Q: What does MACE-MPA-0 (machine-learned potential) give for MoRu2Co [Cmcm, #63]?
A: The formation energy is -0.01 eV/atom.

Task: estimate the DFT (PBEsol) result for Nb4Mo3Ni2 [P-3m1, #164] (uniaxially strained by -2.25% along [1-100]).
Answer: calculated band gap 0.00 eV

Q: What does r2SCAN+D3(BJ) give for CI2OS [P2_1/c, #14]?
A: The static dielectric constant is 9.0.

Task: estimate the rVV10 result for ordered GaInSe1.5Te1.5 [P2/m, #10].
Answer: calculated band gap 0.00 eV

Q: What does PET-MAD-S 1.6 (machine-learned potential) give for ordered Cu2HgSi0.5Ge0.5S2Se2 [P1, #1] (-1.6% biaxial strain parallel to (010))?
A: The energy relative to the unstrained cell is 4.209 meV/atom and the mean in-plane stress, positive in tension is -2.015 GPa.

Task: estimate the HSE06+D3 result for CaAu2GeS2Se2 [C2, #5] (-2.4% biaxial strain parallel to (100)).
Answer: electron effective mass 0.29 m_e

Task: estimate the DFT (r2SCAN) result for Ba3RuO5 [Immm].
Answer: density of states within about 0.2 eV of the Fermi level 0.220 states/eV per atom, spin polarisation near the Fermi level -94.91 % and largest spin moment on one atom 1.426 μB

Q: What does PET-MAD-S 1.6 (machine-learned potential) give for ordered In0.375Ga0.625Sb0.625As0.375 [Pmm2, #25] (+0.5% biaxial strain parallel to (100))?
A: The energy relative to the unstrained cell is 0.422 meV/atom and the mean in-plane stress, positive in tension is 0.491 GPa.

Task: estimate the DFT (r2SCAN) result for KLiZn3O4 [Cm, #8].
Answer: electron effective mass 0.32 m_e

Q: What does DFT (PBEsol) give for Ba3Bi2P4 [C2/c]?
A: The formation energy is -0.62 eV/atom.

Q: What does DFT (r2SCAN) give for CuAgCdSiSe2Te2 [Ama2]?
A: The formation energy is -0.32 eV/atom.

Q: What does r2SCAN+D3(BJ) give for 1T-platinum(IV) sulfide [P-3m1, #164] (shear strain of +4.5% between the [11-20] and [0001] directions) (remark: doubtful)?
A: The hole mass (harmonic mean over directions) is 0.479 m_e.

Q: What does DFT-LDA give for platinum diselenide [R-3m, #166]?
A: The formation energy is -0.37 eV/atom.

Task: estimate the hybrid DFT (HSE06) result for NbPd6Cu [Amm2] (+3% biaxial strain in the (010) plane).
Answer: volume 15.4 Å³/atom

Q: What does SevenNet-l3i5+D3(BJ) (machine-learned potential) give for ordered Mg0.5Cd0.5BeSe2 [P3m1, #156] (remark: without LO-TO splitting)?
A: The highest zone-center phonon is 602 cm-1.

Task: estimate the r2SCANh result for MgPbSnTe3 [P3m1, #156] (+3% strain along [0001], no Poisson relaxation).
Answer: calculated smallest direct gap 1.245 eV